Within r2SCAN, the (110) brownmillerite barium indate surface (terminated by a half layer of In over BaO) is found to have a mean surface energy of 0.97 J/m² and a mean tensile surface stress averaged over directions of 0.3 N/m.